Computed values

Crystal  Space group  Case  Method  Remark  Result
gas-phase reaction VCp2 + HF → VCpF + CpH  -  -  transition-state theory on ωB97M(2)//PBE0-D3(BJ)  not checked against measurements; the saddle lies below the separated products; the barrier from the reactants' complex may be much higher  common logarithm of the pseudo-unimolecular rate constant in s⁻¹ at 200 °C with the co-reactant at 100 Pa -4.3; common logarithm of the pseudo-unimolecular rate constant in s⁻¹ at 300 °C with the co-reactant at 100 Pa -2.8; common logarithm of the pseudo-unimolecular rate constant in s⁻¹ at 400 °C with the co-reactant at 100 Pa -1.7
Si–N bond cleavage in the silicon nitride cluster model Si(NH2)2(OH)-NHSiH3 by two HF molecules in aqueous solution  -  3 further explicit waters, etchant at 1 mol/L, its parts already together, associative path  ωB97M-V/C-PCM//B3LYP-D4  this method missed its lab check; the change with temperature is unreliable; probably overstates the barrier, as another protonated group would leave first; ωB97M-V's Si-N barriers are far below those from measured etch rates  log10 k (Eyring, per bond, k in s⁻¹, 80 °C, 1 M preassociated etchant) 5.8
sapphire (alumina)  -  O-site N (N_O), charge +2, spin 1/2, about C1 symmetry, nucleus: Al with 5 O at 1.75 to 2.08 Å and 1 N at 2.06 Å, 2.06 Å from the atom with the most spin  HSE06  -  quadrupole coupling constant CQ(²⁷Al) 5.65 MHz; asymmetry parameter η 0.79; integrated spin magnetization in the atom's Voronoi volume 0.007 electrons; s-orbital spin population in the atom's PAW sphere -0.001 electrons; Nd↑ − Nd↓ in the atom's PAW sphere 0.004 electrons
amorphous Si3N4 with 4.3 NH2 and 4.3 NH per nm²  -  (diisopropylamino)silane adsorbed, 1.16 nm² cell  transition-state theory on rev-vdW-DF2//r²SCAN+rVV10  not checked against measurements; one patch of a glass that a learned potential made; the slab has a lower form  log10 k_des (k_des in s⁻¹) for desorption of the intact molecule at 150 °C 12.0
surface reaction CO* → C* + O* over the Si-terminated (111) plane of CoSi2  -  -  harmonic transition-state theory on r²SCAN+rVV10//rev-vdW-DF2  the same calculation in rev-vdW-DF2 missed its lab check on barriers; the surface itself rearranges; a much lower path may exist  decadic logarithm of the forward rate coefficient in s⁻¹ at 200 °C -11.8; decadic logarithm of the forward rate coefficient in s⁻¹ at 300 °C -7.7; decadic logarithm of the forward rate coefficient in s⁻¹ at 400 °C -4.8; log10 of the backward rate constant in site⁻¹ s⁻¹ at 300 °C and unit coverages 6.6; log10 of the reaction probability per gas-surface collision at 300 °C -8.9
an isolated pair of neutral Cl and Zr atoms  -  lowest electronic state found, the interaction energy over the bare nuclei's repulsion  scalar-relativistic r²SCAN  not checked against measurements; r2SCAN's free Zr atom has a configuration that isn't the lowest in CCSD(T)  screening function at r = 0.9 Å 0.0175; screening function at r = 1 Å 0.0125; screening function at r = 1.1 Å 0.00895; screening function at r = 1.2 Å 0.00640; screening function at r = 1.3 Å 0.00448; screening function at r = 1.4 Å 0.00300
non-crystalline SiO2 with 4.1 surface OH groups per square nanometer  -  reaction O-[C3H9Si]* + Si2Cl6 → O-Si(SiCl3)Cl2* + [C3H9Si]Cl at a full inhibitor layer of (dimethylamino)trimethylsilane (bound by SiMe3(NMe2) + H* → SiC3H9* + C2H7N; 2.8 per nm²), 1.45 nm² cell  r²SCAN+rVV10  an unconfirmed saddle; one patch of a glass that a learned potential made; the slab has a lower form  reacting Si-Cl distance at the transition state (shorter of two) 2.26 Å; longer of the two Si-Cl distances involved in the reaction at the transition state 2.71 Å; reacting Si-O distance at the transition state (shorter of two) 1.71 Å; longer of the two Si-O distances involved in the reaction at the transition state 2.38 Å
YAG (YAG)  Ia-3d  Y-site Na (Na_Y)  DD-RSH-CAM  -  dNN(Na–O) at q = +4 2.14 Å; magnitude of the Na displacement from its lattice site for defect charge +4 0.54 Å; dNN(Na–O) at q = +3 2.18 Å; magnitude of the Na displacement from its lattice site for defect charge +3 0.52 Å; dNN(Na–O) at q = +2 2.38 Å; magnitude of the Na displacement from its lattice site for defect charge +2 0.22 Å
triclinic Hf3Ni7 intermetallic  P-1  r2SCAN structure, axes a < b < c  PBEsol + Boltzmann transport with a constant mean free path  the same calculation in r2SCAN missed its lab check  direction-averaged ordinary low-field Hall coefficient RH at 295 K (negative for electrons) 1.21 ×10⁻¹⁰ m³/C
Cl atom transfer from adsorbed SiH2Cl to the Si-terminated NiSi2(111) surface, leaving SiH2*  -  -  rev-vdW-DF2  not checked against measurements  energy change of the surface reaction, each species adsorbed on its own -0.10 eV
low-density amorphous structure of InGaZnO4 at 5.24 grams per cubic centimetre  -  O atom (bonded to 1 In, 1 Ga and 1 Zn; 3.32 Å from the defect) at an O vacancy (charge 0; the missing O was bonded to 2 Ga and 1 Zn; nearest metals Ga at 1.6 Å, Ga at 1.7 Å, Zn at 2.6 Å, Ga at 3.3 Å and Zn at 3.5 Å)  HSE06 on r²SCAN geometries  such values missed their lab check; a learned potential made the glass  ¹⁷O quadrupole coupling constant (C_Q) 6.09 MHz
Al(CH3)BrCl on the Al/Sc-terminated (111) surface of Al3Sc  -  -  rev-vdW-DF2  this method missed its lab check; some starts fell apart, so it may be short-lived  E_ads (negative if bound) -1.86 eV; E_form (ref. Al(s), HBr(g), CH4(g), HCl(g), H2(g)) -3.38 eV
polar Pca2₁ Hf0.5Zr0.5O2 containing Ba on 6.25% of cation sites together with compensating O-site vacancies on 3.12% of O sites  -  stress-free, one quasi-random Hf15Zr15Ba2O62 cell  r²SCAN+rVV10  -  mean atomic charge of Ba from Bader analysis 1.53 e; mean atomic charge of Hf from Bader analysis 2.72 e; mean atomic charge of Zr from Bader analysis 2.67 e; mean atomic charge of O from Bader analysis -1.35 e
monoclinic gallium oxide  -  O-site As (As_O), charge +2, spin 1/2, on the O site with 3 Ga at a mean 1.91 Å, about C1 symmetry, nucleus: O with 4 Ga at 1.89 to 2.14 Å, 3.03 Å from the atom with the most spin  HSE06  this charge is never the stable one  site-projected net spin of p character (PAW sphere) 0.026 electrons
silicon-I  -  Al–Ni complex (Al_Si–Ni_i), in its lowest form at each charge  HSE06  -  relaxation volume at charge -1, Fermi level at the top of the valence band 9.4 Å^3; trace of the relaxation volume tensor for q = -1, EF at the CBM 12.2 Å^3; min. slope of formation energy vs. (001) biaxial tensile strain across orientational variants of the defect, q = -1, EF = VBM -76 meV/%; (dE_f/dε_∥)_max over orientations, (001) biaxial strain, tension positive, q = -1, EF = E_VBM -64 meV/%; dE_f/dε for uniaxial stress ∥ [110] (ε > 0 in tension, q = -1, EF = E_VBM, min. over orientations) -45 meV/%; max ∂E_form/∂ε for [110] uniaxial stress, tension positive, maximum taken over orientations, charge state q = -1, εF = VBM -15 meV/%
scission of surface-bound Al(CH3)Cl2 into surface-bound AlCl2 and CH3 on the Al/Co termination of CoAl(110)  -  -  rev-vdW-DF2  -  Al-C bond length in the transition state (breaking bond) 2.26 Å; transition-state imaginary-mode wavenumber with immobile slab atoms, sign dropped 128 cm⁻¹; net atomic Bader charges summed over the adsorbate in the transition state -0.14 e; zero-point vibrational energy correction to the forward reaction barrier -0.03 eV
tetragonal polymorph of ZrO2 (P42/nmc) with 6.25% of its cation sites taken by La and 3.12% by W  -  stress-free, one quasi-random Zr29La2WO64 cell  r²SCAN+rVV10  this method missed its lab check  tr(ε^S)/3 (static, relative) 42.2; minimum principal value of the static relative permittivity tensor at fixed strain 21.2; intermediate principal component of the static permittivity tensor (clamped) 52.6; largest eigenvalue of the static dielectric tensor at fixed strain 52.7
RuAl  Pm-3m  step along [011] on the Al-ended (100) surface, unreconstructed, one layer high, from the vicinal (2 -1 1) surface with terraces 4.2 Å wide, third lowest-energy edge termination in PBEsol at midway chemical potentials, whose least coordinated atom is Ru with 8 neighbours, with 1 fewer Al atom per period than the crystal and its terraces would have  PBEsol  -  decrease in step formation energy per step period upon structural relaxation -278 meV; additional missing neighbours per period along the step compared with the terraces (within 3.09 Å) 4; periodicity L along the step direction 4.21 Å; h_step 2.98 Å
the asymmetric 48.9° grain boundary (1 -4 0)/(-10 -2 7) (Σ51) in CsCl-type RhAl  -  -  r²SCAN  not checked against measurements  grain boundary formation energy 1.84 J/m²
tetragonal (P42/nmc) Hf0.5Zr0.5O2 with Ga on 6.25% of the cation sites and compensating vacancies on 1.56% of the O sites  -  clamped to the polar phase's (111) plane at -1% biaxial strain, in its own lowest orientation, one quasi-random Hf15Zr15Ga2O63 cell  PBEsol  not checked against measurements; the tetragonal cell is distorted, and is tetragonal only on average  computed band gap (counting any defect levels) 4.1 eV
solid Ta(C5H10N)5 (C5H10N has SMILES C1CC[N-]CC1)  -  molecular crystal, space group P21/c, 4 formula units per primitive cell  PBE0-D4//rev-vdW-DF2  the same calculation in rev-vdW-DF2 missed its lab check on differences between like compounds  sublimation energy at 0 K without ZPE 120.3 kJ mol⁻¹; approximate solid-to-gas enthalpy change at 298 K (static energy change − 2RT) 115.4 kJ mol⁻¹; D4 vdW part of the vibrationless sublimation energy 154.8 kJ mol⁻¹
I in place of one Pd atom 3.9 Å below the Pd(100) surface  -  -  r²SCAN+rVV10 on rescaled rev-vdW-DF2 geometries  the same calculation in rev-vdW-DF2 missed its lab check on pure metals  incorporation energy of I in place of Pd (I supplied by gaseous HI minus ½ H2, displaced atom going to crystalline Pd) 0.29 eV
wurtzite InN  P63mc  Ta on In's site  DD-RSH-CAM + a hydrogenic model with r²SCAN's band mass  an unsure finite-size correction; spin-orbit coupling matters here, and is left out; less sure for a partly filled d or f shell; this method missed its lab check  (+2/+1) thermodynamic transition level above the valence band edge 0.66 eV; (+2/+1) thermodynamic transition level below the conduction band edge 0.02 eV; (+1/0) thermodynamic transition level above the valence band edge 0.68 eV; (+1/0) thermodynamic transition level below the conduction band edge 0.00 eV
the reaction Al(iPr-amd)(C2H5)2* → Al(iPr-amd)(C2H5)* + C2H5* on Al/Ni-terminated NiAl(110)  -  iPr-amd: N,N'-diisopropylacetamidinate  r²SCAN+rVV10//rev-vdW-DF2  the same calculation in rev-vdW-DF2 missed its lab check  activation energy from the adsorbed reactant 0.76 eV; ETS − E(gas-phase reactant) -0.23 eV
(Zn, Hf)-codoped w-AlN with Zn on 16.7% and Hf on 16.7% of cation sites  -  (0001) film at -2% biaxial strain, one quasi-random Al32Zn8Hf8N48 cell  r²SCAN+rVV10  -  mean Born effective charge of Al, ⊥ c 2.63 e; mean BEC of Al along c 2.74 e; mean Born effective charge of Zn, ⊥ c 1.78 e; mean BEC of Zn along c 1.94 e; mean Born effective charge of Hf, ⊥ c 3.66 e; mean BEC of Hf along c 3.96 e
isolated neutral Cu–I diatomic system  -  lowest electronic state found, relative to the separate atoms  scalar-relativistic LDA  not checked against measurements  E_int at R = 1.3 Å 35.69 eV; E_int at R = 1.4 Å 21.35 eV; E_int at R = 1.5 Å 12.08 eV; E_int at R = 1.6 Å 6.037 eV; E_int at R = 1.8 Å -0.409 eV; E_int at R = 2 Å -2.924 eV
AlH3(N(CH3)3) surface species on Ru(0001)  -  -  detailed balance with unit sticking on RPBE//rev-vdW-DF2  the same calculation in rev-vdW-DF2 missed its lab check on binding energies  log10 k_des(200 °C) in s⁻¹ -14.0; log10 k_des(300 °C) in s⁻¹ -8.5; log10 k_des(400 °C) in s⁻¹ -4.7
WSe2 (4 ML, layer sequence AbA BcB CbC AcA)  -  sites lettered from the bottom, anions in capitals  optB86b-vdW  not checked against measurements  interlayer distance between the facing atomic planes of layers 1 and 2 from the bottom 3.198 Å; interlayer distance between the facing atomic planes of layers 2 and 3 from the bottom 3.189 Å; interlayer distance between the facing atomic planes of layers 3 and 4 from the bottom 3.198 Å
gas-phase reaction MoCl5 + Si(NH2)4 → Mo(NHSi(NH2)3)Cl4 + HCl  -  second reactant: a molecular model of an amino group; surface modeled: silicon nitride  ωB97X-D3(BJ)  -  length of the newly formed H–Cl bond in the second product 1.28 Å; Mayer bond order (MBO) of the newly formed H–Cl bond in the second product 0.99
gaseous VPh4  -  -  PBE0-D3(BJ)  -  interatomic distance between the central vanadium atom and the carbon atom of the ligand 2.004 Å; intrinsic atomic orbital charge on the central V 1.23 e; q(V) of the central atom from Bader analysis 1.74 e
gaseous SiMe2(nPr)  -  name: dimethyl(propyl)silicon  ωB97M-V//ωB97X-D3(BJ)  -  change in cation energy upon geometry optimization from the neutral structure -1.08 eV; energy change on structural relaxation of the anion after vertical electron attachment -0.65 eV
cubic copper  Fm-3m  complex of two ruthenium atoms replacing two copper atoms, 108-site supercell  RPBE on rescaled r²SCAN geometries  not checked against measurements; the interaction reaches far, so further shells and periodic images may matter; only an order of magnitude, with no vibrational entropy  log₁₀ K_pair at 100 °C (dilute-limit equilibrium ratio of pair concentration to the product of isolated-solute concentrations, all per host atom) 4.8; log₁₀ K_pair at 400 °C (dilute-limit equilibrium ratio of pair concentration to the product of isolated-solute concentrations, all per host atom) 3.0